## Mg5InY8Ga2 (I4mm), distant dopant pair
HSE results
electronic DOS in a window of about ±0.4 eV centered on the Fermi energy: 0.613 states/eV per atom

## V5P3 (P63/mcm), neutral V vacancy (15-fold site), 32-atom cell
LDA results
electronic DOS in a window of about ±0.4 eV centered on the Fermi energy: 0.904 states/eV per atom

## delafossite PtCoO2, Lu atom occupying a Pt lattice site (Lu_Pt), 1/7 substitution
vdW-DF-cx results
electronic DOS in a window of about ±0.4 eV centered on the Fermi energy: 0.303 states/eV per atom

## Sn2AsTe (R-3m), I atom occupying a Te lattice site (I_Te), 1/7 substitution
BLYP results
electronic DOS in a window of about ±0.4 eV centered on the Fermi energy: 0.462 states/eV per atom

## CaRh6As4 (P-6m2), Ge substituting for As (9-fold site), 1 in 12
r²SCAN results
electronic DOS in a window of about ±0.4 eV centered on the Fermi energy: 0.447 states/eV per atom

## CaAgZnSi2 (I-4m2), neutral antisite Si on the Zn sublattice (Si_Zn), 25-atom supercell
GGA-PBEsol results
electronic DOS in a window of about ±0.4 eV centered on the Fermi energy: 0.223 states/eV per atom

## In4HgTe3 (P2/c)
GGA-PBEsol results
electronic DOS in a window of about ±0.4 eV centered on the Fermi energy: 0.378 states/eV per atom

## HfPt2SSe5 (P3m1)
rVV10 results
electronic DOS in a window of about ±0.4 eV centered on the Fermi energy: 0.161 states/eV per atom